Simulation summary

[r2SCAN shifted to the HSE06 gap] Sr4Nb3O10(PO4) in P1: n(589 nm) at 21° from the a axis = 1.99, n(589 nm) at 42° from c = 2.00, n(589 nm) at 40° from the b axis = 2.07
[DFT (r2SCAN)] Cs2Sb4O11 in C2/m: hole effective mass at 4 degrees from the direction perpendicular to the ab plane = 12 mₑ, m*_h,b = 16 mₑ, m* of holes at 4° from the a-axis = 45 mₑ
[r2SCAN+rVV10 shifted to the HSE06 gap] OsCl4 in Cmmm: long-wavelength refractive index = 2.29, high-frequency dielectric constant = 5.24, RI at 589 nm = 2.57, Δn(λ → ∞) = 0.427, birefringence at a wavelength of 589 nm = 0.686, photon energy at which the direct absorption coefficient reaches 1 μm⁻¹ = 2.17 eV
[DFT (r2SCAN)] LaMgCu in C2/m: elastic tensor component C11 = 60.7 GPa, elastic tensor component C12 = 42.5 GPa, elastic tensor component C13 = 22.7 GPa, elastic tensor component C22 = 69.5 GPa, elastic tensor component C23 = 37.7 GPa, elastic tensor component C33 = 83.0 GPa